{"compound": "isolated MgO(210) slab of 16 cation planes built from the B1 (Fm-3m) phase", "system": "before adsorption", "method": "r2SCAN+rVV10", "remark": "not checked against measurements", "surface stress along the cell's 4.19 Å edge (positive if tensile) [N/m]": 4.86, "surface stress perpendicular to the cell's 4.19 Å edge (positive if tensile) [N/m]": -1.82, "magnitude of the shear surface stress along the cell's 4.19 Å edge [N/m]": 0.00}